We ran SOGGA on the (10-11) surface of V3Cr2Al2 (R-3m) (14.3 Å film) (remark: doubtful) and found that its magnetic moment is 0.32 μB/atom. When a neutral Sn-on-Cd antisite in Sn3CdO4 (P2_1/m) (32-atom cell) is calculated with HSE06, the calculated widest gap near the Fermi level is 0.392 eV and the calculated gap between filled and empty levels is 0.392 eV. When GaZnZr4C2(11-20) surface (P-6m2) (6.6 Å film) is calculated with HSE06 (remark: doubtful: it includes the strain energy of another functional's geometry), the surface energy is 1.96 J/m2. We ran LDA on AgAs2 (P21/c) (remark: doubtful: it includes the strain energy of another functional's geometry) and found that its formation energy is 0.14 eV/atom. We ran optPBE-vdW on a neutral Ga vacancy in MgLaCuGa (F-43m) (32-atom cell) and found that its density of states within about 0.4 eV of the Fermi level is 0.496 states/eV per atom. When a substitutional S impurity at the Te site (4-fold site) in Sc3Te4 (Pbam) (1 in 16) is calculated with LDA (remark: doubtful: it includes the strain energy of another functional's geometry), the substitution energy is -1.16 eV. When Co substituting for Pt in Zr2Pt2AlBi (Fdd2) (1 in 8) is calculated with GGA-PBEsol, the substitution energy is 1.79 eV. When the (110) surface of Fe2GeSi (P4/mmm) (3.9 Å film) is calculated with GGA-PBEsol, the work function is 4.76 eV. We ran GGA-PBEsol on NiCo4 (I4/m) and found that its density of states within about 0.2 eV of the Fermi level is 1.057 states/eV per atom, its spin polarisation near the Fermi level is -70.24 % and its largest spin moment on one atom is 1.614 μB. When Sn substituting for Si (site 3 of 5) in Ge2Si5C5 (P3m1) (1 in 20) is calculated with HSE06, the density of states within about 0.4 eV of the Fermi level is 0.088 states/eV per atom. We ran GGA-PBEsol on a neutral Co vacancy (site 1 of 4) in Ta2NbMoCo8 (P3m1) (36-atom cell) and found that its mean outward shift of the defect site's first shell of neighbours is -0.101 Å and its largest shift of a host atom is 0.147 Å. When Ti substituting for Fe in FeSn2 (I4/mcm) (25% Ti) is calculated with optPBE-vdW (remark: not the ground state), the density of states within about 0.4 eV of the Fermi level is 0.696 states/eV per atom, the spin polarisation near the Fermi level is -24.09 %, the net spin moment of the cell is 4.395 μB and the largest spin moment on one atom is 2.227 μB.